Simulation summary

We ran r²SCAN+rVV10 on CaGe₃Se₄ (Pm, No. 6) and found that its conduction-band effective mass at 6° from the a axis is 0.35 m_0, its electron effective mass along the b axis is 0.41 m_0 and its effective electron mass at 6° to the ab-plane normal is 0.65 m_0.
When K₂CaMgP₂ (Ibam, No. 72) is calculated with r²SCAN+rVV10, the electron effective mass along [001] is 0.26 m_0, the electron effective mass along [100] is 0.28 m_0 and the electron effective mass along the b axis is 0.38 m_0.
When AmGe2VO7 (C2) is calculated with r²SCAN+U, the CB effective mass m_e* at 17° from the a* direction is 7.8 m_0, the conduction-band effective mass at 17° from the c axis is 15 m_0 and the electron effective mass along the b axis is 21 m_0.
When TlBiBr4 (C2/c) is calculated with r²SCAN+rVV10, the electron effective mass along the b axis is 0.37 m_0, the conduction-band effective mass at 18° from the c axis is 0.52 m_0 and the CB effective mass m_e* at 18° from the a* direction is 2.0 m_0.